We ran r2SCAN+rVV10 on the reaction Cu(acac)2 → Cu(acac)* + acac* (dissociative adsorption) on pristine Mo(110) surface (1.12 nm² cell) (remark: this method missed its lab check on barriers; a higher saddle may lie on the way; a lower path may exist; crowded by its periodic images; the saddle covers only a later part of the step; the saddle may be that of another motion) and found that its reaction barrier referenced to the starting point of the path is 0.02 eV, its E_TS − E(separated reactants) is -5.49 eV and its reverse barrier is 0.60 eV.
We ran rev-vdW-DF2//r2SCAN+rVV10 on the reaction Si2H6(g) → Si2H5* + H* (dissociative adsorption) at the two atoms of one dimer (bare Si and bare Si) on otherwise Cl-terminated Si(001)-(2×1) (2.36 nm² cell) (remark: r2SCAN+rVV10 missed its lab check on barriers) and found that its ΔE‡ (from the adsorbed state) is 0.31 eV, its E_TS − E(separated reactants) is -0.38 eV and its reverse barrier is 1.87 eV.
When the etch step Br2(g) → Br (on 1 Hf) + Br (on 2 Hf and 1 O) (Br2 breaking its Br-Br bond) on uncovered amorphous HfO2 surface (1.19 nm² cell) is calculated with r2SCAN+rVV10 (remark: not checked against measurements; a lower path may exist; one patch of a glass that a learned potential made), the activation energy referenced to the starting configuration of the path is 0.16 eV, the E_TS − E_separated reactants is -1.00 eV, the reverse barrier is 0.20 eV and the effective barrier, defined as the largest rise from any state to a later state is 0.16 eV.
We ran RPBE//r2SCAN+rVV10 on the etch step (*O)3Si(OH) + HF(g) + H2O(g) → (*O)3SiF + H2O(g) + H2O(g) (HF replacing OH, with H2O as the proton's relay) on amorphous SiO2 with 4.1 OH per nm² (at a site where one Si atom starts bonded to O at 1.59, O at 1.61, O at 1.64, O at 1.65 Å, 1.45 nm² cell) (remark: r2SCAN+rVV10 missed its lab check on barriers; one patch of a glass that a learned potential made; one site of one small amorphous model; the surface is metastable, as it has a lower form) and found that its barrier height measured from the adsorbed state is 1.38 eV, its E_TS − E_separated reactants is 0.62 eV and its barrier for the reverse step, starting from an intermediate is 0.83 eV.